We ran PBE0-D3(BJ)//ωB97X-D3(BJ) on gas-phase abstraction from Ta(CH3)3Cl2 by atomic oxygen to form Ta(CH2)(CH3)2Cl2 and OH (remark: the same calculation in ωB97M-V missed its lab check on activation energies; the saddle lies below the separated products) and found that its activation enthalpy at 298 K (from separated reactants, triplet path) is -134.5 kJ/mol.
When V_O + Cl near the interface of o-Hf0.5Zr0.5O2(100) on amorphous Al2O3 (d_int = 0.0 Å (in a-Al2O3, from interface #1)) is calculated with HSE (remark: one site in one model; this method missed its lab check), the isotropic Zr-91 hyperfine coupling of the atom with the most spin (charge state 0) is 108.0 MHz.
When the (S_N–Li_Ga) defect complex in wurtzite gallium mononitride (total magnetic moment 2 μB for q = +1 and 1 μB for q = 0) is calculated with HISS (remark: such values missed their lab check), the relaxation energy (charge +1, from the geometry of charge 0) is 0.75 eV, the Huang Rhys factor (charge +1, from the geometry of charge 0) is 18, the effective phonon energy (charge +1, along the +1/0 configuration coordinate) is 36 meV, the relaxation energy (charge 0, from the geometry of charge +1) is 0.84 eV, the Huang Rhys factor (charge 0, from the geometry of charge +1) is 19 and the effective phonon energy (charge 0, along the +1/0 configuration coordinate) is 41 meV.
When an isolated Ni adatom on the bare InP(110) surface is calculated with transition-state theory on HSE06//r²SCAN+rVV10 with r²SCAN+rVV10's prefactor (remark: the same calculation in r2SCAN+rVV10 missed its lab check on barriers; the adatom is metastable, as it's lower once it enters or rearranges the surface; it lies within the top layers, so is no ordinary adatom), the rate per path of hopping in the second easiest direction (25 °C) is 2e-06 s⁻¹, the rate per path of hopping in the second easiest direction (100 °C) is 0.0085 s⁻¹, the rate per path of hopping in the second easiest direction (250 °C) is 120 s⁻¹ and the rate per path of hopping in the second easiest direction (400 °C) is 23000 s⁻¹.
When a Zn atom (bonded to 4 O; 2.40 Å from the defect) at interstitial H (charge +1; as a hydroxyl; nearest metals Zn at 2.3 Å, Zn at 2.4 Å, Zn at 2.5 Å, Ga at 2.6 Å and In at 2.9 Å) in a-InGaZnO4 obtained at a quenching rate of 3 K ps⁻¹ is calculated with LAK on r²SCAN geometries (remark: such values missed their lab check; a learned potential made the glass; includes a lasting rearrangement of the glass), the quadrupole coupling C_Q of ⁶⁷Zn is 17.0 MHz.
When In diffusing along the Rh(111)/TiN(111) CSL interface (Ti termination) (near-coincidence 16:13 cell, rotated through 13.9°, TiN layer under -0.4% and -0.4% in-plane strain) is calculated with r²SCAN (remark: this method missed its lab check; an idealized interface; metastable, as the host can rebuild around the defect), the energy of the pair of substitutional In and a vacancy on Rh sites above the most stable state of In there is 1.23 eV.
When an O atom (bonded to 1 Ga and 2 Zn; 1.84 Å from the defect) at interstitial H (charge -1; as a hydroxyl; nearest metals Zn at 2.4 Å, Zn at 2.5 Å, Zn at 2.5 Å, Zn at 2.6 Å and Ga at 2.8 Å) in amorphous Ga-Zn-O with Ga:Zn = 1:5 is calculated with r²SCAN (remark: not checked against measurements; a learned potential made the glass; metals trap two of the electrons, and in HSE06 such forms are almost never as stable as charge +1; includes a lasting rearrangement of the glass; without the cell's charged background, about 0.2 eV higher per unit of positive charge; with the core hole its sign may differ), the initial-state O 1s binding-energy shift (relative to its element's mean in the defect-free film) is 0.73 eV and the initial-state O 1s binding-energy shift (relative to the same atom without the defect) is 0.47 eV.
When the (C_i–Ge_C) defect complex in diamond (carbon) (charge +1, C1 but nearly Cs symmetry, local vibrational mode: the 3rd highest of 3 found about its light atoms, mostly of atoms other than the defect's C) is calculated with r²SCAN, the harmonic wavenumber is 1471 cm-1.
We ran HSE06-D3(BJ)//r²SCAN+rVV10 on the reaction O-AlMeCl* + H2O2 → O-AlCl(OMe)* + H2O (oxidant's insertion; following O-H* + AlMe2Cl → O-AlMeCl* + CH4; the grafted Al is bonded to one O and two OH of the surface) on hydroxylated α-Al2O3(0001) with 15.3 bridging OH per nm² (cell area 1.37 nm²) (remark: not checked against measurements) and found that its overall barrier (largest rise from any state to a later one, desorption included) is 0.94 eV.
We ran binary-encounter-Bethe (BEB) theory on G0W0 levels//ωB97X-D3(BJ) on gaseous ZnCl(NEt2) (name: chloro(diethylamido)zinc) (remark: not checked against measurements) and found that its total electron-impact ionization cross section at 10 eV is 0.306 Å², its total electron-impact ionization cross section at 12 eV is 0.797 Å², its total electron-impact ionization cross section at 15 eV is 2.83 Å², its total electron-impact ionization cross section at 20 eV is 7.09 Å², its total electron-impact ionization cross section at 30 eV is 13.4 Å² and its total electron-impact ionization cross section at 50 eV is 18.7 Å².
When substitutional vanadium on the gallium site in luzonite Ga3AlAs4 (ordered phase of the alloy) is calculated with HSE (remark: less sure for a partly filled d or f shell; this method missed its lab check), the transition level above valence band (0/-1) is 1.33 eV and the transition level below conduction band (0/-1) is 0.35 eV.
We ran transition-state theory on r²SCAN+rVV10 on one B atom adsorbed on bare NiSi(010) (Pnma, b < a and b < c) (remark: this method missed its lab check on barriers; it lies within the top layers, so is no ordinary adatom; probably depends on the cell's size; the thin slab distorts; the surface is metastable, as it has a lower form; the prefactor is assumed, and may be tenfold off) and found that its rate per path of hopping in the second easiest direction (25 °C) is 5.6e-09 s⁻¹, its rate per path of hopping in the second easiest direction (100 °C) is 0.00011 s⁻¹, its rate per path of hopping in the second easiest direction (250 °C) is 8.1 s⁻¹ and its rate per path of hopping in the second easiest direction (400 °C) is 4200 s⁻¹.
When the ligand transfer O* + BBr3 → O-BBr2* + Br*, which hands Br to a top Sn atom (originally bonded to 5 O) on bare r-SnO2(110) (r = rutile) (1.29 nm² supercell) is calculated with rev-vdW-DF2//r²SCAN+rVV10 (remark: not checked against measurements; sensitive to the slab's thickness), the adsorption energy before reaction (negative if bound) is -0.91 eV and the reaction energy (from the separated reactants to the product) is -2.89 eV.
We ran r²SCAN+rVV10 on ZnO, layered hexagonal, buckling suppressed by constraint, cation-site dopants Li (25%) and Al (25%) (relaxed lattice parameters and positions (zero stress), one Zn24Li12Al12O48 SQS, no configurational averaging) and found that its mean Bader charge of Zn is 1.31 e, its mean Bader charge of Li is 0.89 e, its mean Bader charge of Al is 2.58 e and its mean Bader charge of O is -1.52 e.
We ran DD-r²SCAN on the (N_O–Li_Mg) defect complex in periclase (magnesium monoxide) (most stable geometry for each charge state) (remark: the supercell may bias an open shell's anisotropy; not checked against measurements) and found that its slope of the formation energy with tensile biaxial strain in the (001) plane (charge +3, Fermi level at the valence band top, minimum over orientations) is -245 meV/%, its slope of the formation energy with tensile biaxial strain in the (001) plane (charge +3, Fermi level at the valence band top, maximum over orientations) is -220 meV/%, its slope of the formation energy with tensile strain under uniaxial stress along [110] (charge +3, Fermi level at the valence band top, minimum over orientations) is -188 meV/% and its slope of the formation energy with tensile strain under uniaxial stress along [110] (charge +3, Fermi level at the valence band top, maximum over orientations) is -42 meV/%.
When initially clean GaAs(110) with 6.7 adsorbed HBr molecules per nm² (1.35 nm² supercell) is calculated with r²SCAN+rVV10 (remark: a rebuilt layer, which a real surface needn't reach), the mean Bader charge (added H bonded to 1 As) is -0.17 e and the mean H-As bond length (added H bonded to 1 As) is 1.500 Å.